Calculated properties

Crystal & Symmetry & System & Method & Cell volume per atom [Å³/atom] \\
\hline
NbMoGe2Si2 & F222 & -2.25% uniaxial strain along [100] & r²SCAN & 14.8 \\
In2Al4As4BiP & P3m1 & at 3 GPa & GFN1-xTB (tight binding) & 23.5 \\